SevenNet-l3i5 (machine-learned potential) run on Bi₂Pd₄Sb₂Sr₃ (No. 164) finished: single-crystal elastic constant C44 = 18.58 GPa, VRH Poisson's ratio = 0.361
SevenNet-l3i5 (machine-learned potential) run on GeNb₄Se₈ (No. 2), neutral germanium-on-niobium antisite (Ge_{Nb}) (site 1 of 2), 26-atom supercell, referenced to the pure elements (remark: doubtful: it includes the strain energy of another functional's geometry) finished: formation energy E_f = 3.35 eV